DFT results

r2SCAN+rVV10 predicts that the interface between Ru(0001) and ZnTiO3(10−14) (ilmenite structure) has an interfacial separation of 1.60 Å.

r²SCAN predicts that a-SiO2/a-HfO2 (oxide layer: 75% Zr + 25% Sn) (remark: a learned potential made the glass) has a Vth change of -0.150 V, an added stack thickness Δt of 2.70 Å and a ΔE per cation vs. crystalline oxide of 0.458 eV.

r2SCAN+rVV10 with HSE06 band edges gives F-43m BN(100) on Pnma CaSnO3(010) a valence band discontinuity ΔEv (positive if higher in the film) of 2.08 eV and a conduction band discontinuity ΔEc (positive if higher in the film) of 3.67 eV.

r2SCAN+rVV10 with HSE06 band edges predicts that an orthorhombic MoP2(010) contact to orthorhombic Ca2SiO4(110) (remark: this method failed a lab check: a barrier's change between two metals on one substrate) has a Schottky barrier to the conduction band of 4.99 eV and a Schottky barrier to the valence band of 0.939 eV.

r2SCAN+rVV10 with HSE06 band edges gives TiO2(100) (P42/mnm) covered by rhombohedral Al2O3(01-12) a valence band discontinuity ΔEv (positive if higher in the film) of -0.564 eV and a conduction band discontinuity ΔEc (positive if higher in the film) of 4.26 eV.

r2SCAN+rVV10 gives a vertical MgCl2/MgPSe3 heterostructure of monolayers a binding energy per unit area of 9.82 meV/Å², an interlayer spacing of 3.50 Å and an interfacial dipole of -0.0702 eV.

r2SCAN+rVV10 predicts that Pm-3m TiRu(100) on Pm-3m Ti3InN(100) has a work of separation W_sep of 6.13 J/m2, a minimum interfacial distance of 2.07 Å and a contact potential Vc of 0.337 eV.

r2SCAN+rVV10 with HSE06 band edges predicts that the interface between Cr(110) and Ta2O5(111) (B-type pentoxide structure) has a Schottky barrier to the conduction band of 0.733 eV.

r2SCAN+rVV10 gives a hexagonal close-packed Os(0001)/B1 LiH(100) stack, coincidence cell 2 a minimum interfacial distance of 1.76 Å and an interfacial dipole of 4.26 eV.

HSE06 + spin-orbit coupling predicts that the interface of ZnxCd1−xSe (x = 0.0625) with Zn0.1875Cd0.5Mg0.3125Se (substrate: Zn0.125Cd0.875Se(001)) has a conduction band discontinuity ΔEc (positive if higher in the second layer) of 0.416 eV, a valence band discontinuity ΔEv (positive if higher in the first layer) of 0.212 eV, a theoretical energy gap of the first layer of 1.41 eV and a theoretical energy gap of the second layer of 2.04 eV.

r2SCAN+rVV10 predicts that an orthorhombic Mo2C(010)/TiO2(101) (I41/amd) stack (remark: this method failed a lab check: work of separation) has a work of separation W_sep of 1.81 J/m2.

r2SCAN+rVV10 with HSE06 band edges predicts that orthorhombic Si2CN4(100) covered by trigonal SrMg2Sb2(0001) has a valence band discontinuity ΔEv (positive if higher in the film) of 2.29 eV and a conduction band discontinuity ΔEc (positive if higher in the film) of -2.19 eV.